Simulation summary

compound & symmetry & functional & plasma frequency [eV] & Fermi-surface rms of the electron group velocity [×10⁶ m/s] & logarithmic moment ω_ln of the Eliashberg function [meV] & Allen–Dynes root-mean-square phonon frequency ω_2 [meV] & λ⟨ω²⟩ [meV²] & phonon energy at which the cumulative electron-phonon coupling λ(ω) reaches half its total [meV] \\
\hline
CaZnGe & P-6m2 & r²SCAN & 2.2 & 0.36 & 12 & 15 & 110 & 11 \\